Computed values

crystal, symmetry, system, method, remark, substitution energy [eV]
stannite-type Cu2GeTe4Zn, -, "Ni dopant on a Cu site, 1 in 8", LDA, doubtful: it includes the strain energy of another functional's geometry, 0.43
LiFeP, P4/nmm, "Cu substituting for Fe, 1 in 8", vdW-DF-cx, doubtful: it includes the strain energy of another functional's geometry, 0.81
monoclinic Ga2InP3, #8, "As dopant on a P site (next to 3 Ga and 1 In), under -3.6% of biaxial strain in the (11-20) plane ({110} on the underlying cubic axes), 1 in 12", PBE, -, 0.20
monoclinic Mg5Zn, #10, "Ag dopant on a Zn site, 1 in 4", WC, doubtful: it includes the strain energy of another functional's geometry, -0.51
tetragonal Ge2HfO8Zr, #82, "Al dopant on a Ge site (site 2 of 2), 1 in 4", r2SCAN, doubtful: it includes the strain energy of another functional's geometry, -1.23
triclinic Bi2MnSe4, #2, "Sb dopant on a Bi site (7-fold site), 1 in 8", r2SCAN, not the ground state, 0.33
monoclinic HfS2Se2Sn, #6, "Ti dopant on a Hf site, 1 in 4", PBE+D3(BJ), -, 0.88
cubic C3GeSi4, #215, "Al dopant on a Si site, 1 in 16", PET-OMat-S (machine-learned potential), -, 0.18
rhombohedral HfMo3WZr, #160, "Re dopant on a Mo site, 1 in 12", PBEsol, -, -0.46
B3Al4NAs6, Cm, "In substituting for B (site 1 of 3), 1 in 9", AM05, doubtful: it includes the strain energy of another functional's geometry, -0.64
3C-SiC, F-43m, "B substituting for C, 1 in 27", PBE, doubtful: it includes the strain energy of another functional's geometry, 2.24
monoclinic S4SnZr, #10, "P dopant on a S site (next to 1 Sn and 2 Zr), 1 in 16", PBE+D3(BJ), -, 1.81
In4Se3S, P3m1, "Zn substituting for In (site 3 of 4), 1 in 16", MACE-MPA-0 (machine-learned potential), doubtful: it includes the strain energy of another functional's geometry, 0.54
byströmite (magnesium antimonate), -, "F dopant on an O site (site 1 of 2), 1 in 24", SevenNet-0 (machine-learned potential), -, -0.40
cinnabar-type mercury telluride, -, "Li dopant on a Hg site, 1 in 12", PET-OMAD-S (machine-learned potential), -, -0.90
triclinic As2F12KRb, #2, "Si dopant on an As site, 1 in 4", PBE, doubtful: it includes the strain energy of another functional's geometry, -2.91